Computed values

| formula | case | method | remark | isotropic C-13 hyperfine coupling of the atom with the most spin (charge state -1) [MHz] |
|---|---|---|---|---|
| C on Si's site near the interface of nitrided SiO2 on the polar faces of 4H-SiC | 3.9 Å into the 4H-SiC from interface 2, the C face, (000-1), of 4H-SiC against nitrided SiO2, at a site bonded to 4 C | HSE | one site in one model; this method missed its lab check | 129.7 |